Task: estimate the LDA result for silver indium telluride (AgInTe2) (#160).
Answer: average DOS within approximately ±0.2 eV of the Fermi level 0.199 states/eV per atom and mean Fermi speed 3.470 10⁵ m/s

Q: What does HISS+SOC give for Pt2SSe5Ta (#156) (external pressure of 3 GPa)?
A: The average DOS within approximately ±0.2 eV of the Fermi level is 0.205 states/eV per atom.